formula & symmetry & system & functional & remark & result & measured \\
\hline
W3Mo2S6Se4 & Cm & sheet, 1-layer slab & r2SCAN+rVV10 & doubtful: it includes the strain energy of another functional's geometry & ΔHf -0.80 eV atom⁻¹ & - \\
Co2Ni2InSb & P-6m2 & (11-20) surface, 8.5 Å film & HSE06 & not the ground state & calculated bandgap 0.00 eV & - \\
L12 TaRh3 & - & - & r2SCAN & - & lattice parameter along the a axis 3.870 Å & a = 3.86 Å (L1_2) \\
Rh6NiAl5(010) surface & Cmmm & d_slab = 18.8 Å & r2SCAN & - & average DOS within approximately ±0.2 eV of the Fermi level 0.361 states/eV per atom; spin polarization near EF -30.93 %; largest single-site spin moment (m_max) 1.060 Bohr magnetons & - \\
HgSe & Pnma & sheet, layer count 3 & HLE16 & - & calculated minimum direct energy gap 1.346 eV & bulk HgSe (F-43m): band gap = 0.0 eV (zero-gap material) \\
MgRh2In(110) surface & Fm-3m & d_slab = 4.4 Å & PBEsol & - & work function 4.28 eV & - \\
InSb & - & (110) film, about 8 Å thick, with As for the outermost Sb & HISS & doubtful: this k-mesh is coarse for a metal & work function 5.05 eV & - \\
WHfTe3S & Cm & - & r2SCAN+rVV10 & - & volume 25.8 Å³/atom & - \\
InAl7P5As3 & Cm & neutral Al vacancy (site 7 of 7), 32-atom cell, from the pure elements & r2SCAN & doubtful: the cell, or its vacuum, may be too small for this result & formation energy E_f 4.10 eV & - \\
NaTl2MnCl6 & I4/m & Cd-for-Na substitution, 1 out of 5 & GAM & - & total magnetic moment per cell 21 Bohr magnetons; largest single-site spin moment (m_max) 4.088 Bohr magnetons & - \\
Y3ScBiTe3 & Amm2 & - & r2SCAN & - & density ρ 6.484 g/cm3; mean NN distance 3.038 Å; lattice parameter along the a axis 4.336 Å; lattice parameter b 12.30 Å; lattice parameter c 8.676 Å; average nearest-neighbor distance around Sc (CN = 6) 3.012 Å & - \\
HfTiIr4Zn2 & I-4m2 & - & r2SCAN & - & lattice parameter along the a axis 6.167 Å; lattice parameter c 12.48 Å; density ρ 15.76 g/cm3; mean NN distance 2.659 Å; average nearest-neighbor distance around Ti (CN = 8) 2.673 Å & - \\